N on O's site near the interface of amorphous Al2O3 on amorphous InGaZnO4, 6.6 Å into the amorphous InGaZnO4 from interface 2, at a site bonded to 2 Ga + 1 In + 1 Zn, Fermi level at the VBM of amorphous InGaZnO4, against N2 molecules and O2 molecules
functional: HSE06
remark: one site in one model; includes a wider rearrangement of the stack; not converged with the cell's size; an unsure charge correction; its depth differs with its charge; not checked against measurements
E_form(q = +2): 1.04 eV

O-precovered (14.5 atoms/nm²) Si termination of tetragonal WSi2(112) with one H adatom added, 1.24 nm² of surface per periodic cell
functional: rev-vdW-DF2
remark: the surface itself rearranges; the layer rearranges into a lower form than its reference; may include a further rebuilding of the surface
net QTAIM charge on the adsorbate: -0.31 e
work function shift upon adsorption: -0.01 eV
highest unscaled harmonic adsorbate frequency ω_max: 1845 cm⁻¹

reaction HI* → H* + I* on Ir(111) precovered with 1.9 (MeCp) per nm², 1.61 nm² of surface per periodic cell
functional: r2SCAN+rVV10//rev-vdW-DF2
remark: the same calculation in rev-vdW-DF2 missed its lab check on clean surfaces' barriers; any barrier to entering the layer is left out; the saddle is mainly another motion than the bond's breaking
transition-state energy referenced to the vapour-phase reactant: -0.39 eV

free-standing Hf0.5Zr0.5O2 slab (parent phase: monoclinic P21/c, orientation: (111), cation layers: 5), Hf and Zr ordered in alternating planes, 4 × (O → 2 F) per face per 49 Å² surface cell
functional: one-shot HSE06 on r2SCAN+rVV10 orbitals and geometries
remark: not checked against measurements; the k-mesh can miss a band edge
ionisation potential averaged over the two faces: 10.64 eV
electron affinity E_vac − E_C (avg. of both sides): 5.03 eV

diffusion of the N self-interstitial along the (0001) twin boundary in WC-type TaN
functional: r2SCAN
remark: not checked against measurements
ΔE_m ([11-20]): 2.21 eV
ΔE_m ([-1100]): 2.21 eV
lowest activation energy for migration along the boundary minus that in the bulk: -0.49 eV
migration barrier in the easiest direction minus the bulk's, plus the segregation energy: -0.35 eV

Si–N bond scission by aqueous HF/HCl in the SiN_x model cluster Si(NHSiH3)(OH)2-NHSiH3, microsolvated by 3 additional H2O, c(preassociated etchant) = 1 mol/L, associative path
functional: ωB97M-V/SMD//B3LYP-D4
remark: this method missed its lab check; ωB97M-V's Si-N barriers are far below those from measured etch rates
Gibbs energy of activation at 25 °C taken as the largest increase from the reactants or any preceding minimum: 22.8 kJ/mol
log10 k (Eyring, per bond, k in s⁻¹, 25 °C, 1 M preassociated etchant): 8.8

hydrogenated amorphous carbon with 36 atomic percent hydrogen (simulated as C96H54), reaction C=C + HCl → C(Cl)-CH of one molecule with one C=C bond, at one 1.32 Å bond picked as typical, with the attacked C bonded to 3 C, and the double bond's other C to 1 H and 2 C at angles of 117° and 122° to the bond
functional: PBE0-D3(BJ) on r2SCAN+rVV10 geometries
remark: not checked against measurements; the glass is a bond-switching model
E(pre-reaction complex) − E(empty glass) − E(free molecule): 0.98 eV

beta-Si3N4 (space group P63/m), Si on N's site next to Si on N's site, charge +1, spin 1/2, on the N site with 3 Si at a mean 1.73 Å and the N site with 3 Si at a mean 1.73 Å, about C3 symmetry, nucleus: N with 3 Si at 1.78 Å, 5.29 Å from the atom with the most spin
functional: DD-PBE0 on HSE06 geometries
remark: this charge is never the stable one
isotropic ¹⁴N hfcc: 8.16 MHz
nitrogen-14 anisotropic hyperfine parameter (A∥ − a)/2: 3.42 MHz
e²Qq/h (¹⁴N): -1.41 MHz
∫(ρ↑ − ρ↓) dV over the atom's Voronoi cell: 0.064 electrons

cluster of 6 iron atoms on a silanized, (101)-oriented α-cristobalite SiO2 substrate with 2.4 trimethylsilyloxy and 2.4 OH groups per square nanometre, lowest-energy geometry found, no chemical reaction with the support
functional: r2SCAN+rVV10
remark: this method missed its lab check; may include a change of the surface itself; an atom lies within the surface; includes the cost of raising sunken adatoms to the surface; rests on an intact structure that is metastable against reacting with the surface
E_b = [n E_adatom/slab − E_cluster/slab − (n − 1) E_slab]/n: 1.89 eV
energy to remove one atom from the cluster as an isolated adatom: 2.53 eV

bare m-ZrO2(-111), reaction ZnEt2 → ZnEt* + Et* (dissociative adsorption), calculated in a cell of 1.33 square nanometers
functional: rev-vdW-DF2//r2SCAN+rVV10
remark: not checked against measurements
adsorption energy E_ads of the reactant (negative = exothermic): -1.15 eV
reaction energy ΔE_r with respect to the isolated reactants: -0.57 eV
reaction energy from the separated reactants to the product, at the best site found: -0.80 eV

rutile TiO2 (space group P42/mnm, No. 136), Tc_Ti, in the q = +3 charge state
functional: r2SCAN
remark: such values missed their lab check
O 1s binding energy shift relative to defect-free bulk in the initial-state approximation (single atom 3.6 Å from the defect centre): -0.01 eV
O 1s binding-energy shift from the defect-free crystal in the initial-state approximation (average of 3 atoms 4.6 Å from the defect center): 0.20 eV

AlN (10-10) face with all top aluminum sites singly occupied by NH2 and all top nitrogen sites singly occupied by hydrogen, Cl atom (bonded to Al; accepting 3 H bonds from N; one of 2 alike) of intact adsorbed AlCl3, adsorbed at a surface density of 1.08 × 10¹⁴ per cm²
functional: r2SCAN on r2SCAN+rVV10 geometries
initial-state Bader charge of Cl (no core hole): -0.81 e
QTAIM charge of Cl in the presence of the core hole, including the hole's charge: -0.02 e
Bader electron gain ΔN of the adsorbate in response to core ionization (overestimates the transferred charge): 0.16
CLS_max − CLS_min for Cl 2p3/2 over like atoms (initial state): 0.17 eV